First-principles data

r2SCAN+rVV10 gives polar orthorhombic Hf$_{0.5}$Zr$_{0.5}$O$_{2}$ with Ce substituting for 6.25% of the cations ((001)-oriented film at -1% biaxial strain, single Hf$_{15}$Zr$_{15}$Ce$_{2}$O$_{64}$ special quasirandom structure) a Bader charge of Ce (average) of 2.41 e, a Bader charge of Hf (average) of 2.73 e, a Bader charge of Zr (average) of 2.69 e and a Bader charge of O (average) of -1.35 e.